Computed values

1. isolated slab with 8 metal-atom layers built from bulk ferroelectric Pca21 HfO2 in the (011) orientation, polar axis: c, biaxial strain: -3%, adsorbates per 35 Å² cell: 1 OH⁻ (positive face) + 1 H⁺ (negative face): PBEsol on r2SCAN+rVV10 geometries (remark: not checked against measurements; it may have no barrier to the lower form; sensitive to the arrangement of H; only metastable) vacuum level difference between the polar faces (positive minus negative) 0.57 eV
2. a free-standing (0001) film of 6 cation layers cut from wurtzite (P63mc) ZnO, 2×2 cell, with 2 × (F⁻ added on the positive face and H⁺ added on the negative face) per 36 Å² cell: PBEsol on r2SCAN+rVV10 geometries (remark: not checked against measurements; sensitive to the arrangement of H) vacuum level difference between the polar faces (positive minus negative) 2.14 eV
3. isolated slab with 12 metal-atom layers built from bulk ferroelectric Pca21 ZrO2 in the (101) orientation, polar axis along c, 3 H2O adsorbed on each surface and 1 H⁺ transferred from the positive to the negative surface per 37 Å² cell: r2SCAN+rVV10 (remark: not checked against measurements; sensitive to the arrangement of H) vacuum level difference between the polar faces (positive minus negative) 0.13 eV
4. isolated slab with 5 metal-atom layers built from bulk ferroelectric Pca21 Hf0.5Zr0.5O2 in the (111) orientation, c as the polar axis, Hf and Zr alternating plane by plane, 1 O removed from each face of the 45 Å² slab cell with 2 Cl added for each one: PBEsol on r2SCAN+rVV10 geometries (remark: not checked against measurements; it may have no barrier to the lower form; only metastable) vacuum level difference between the polar faces (positive minus negative) -2.01 eV